Calculated properties

At the r²SCAN level, B-substituted wurtzite AlN (4.17% cation-site substitution) ((0001) epitaxial film, 0% biaxial strain, alloy modeled by one Al46B2N48 SQS) (remark: the same calculation in r2SCAN+rVV10 missed its lab check) shows an electromechanical coupling kt² of 5.9 %.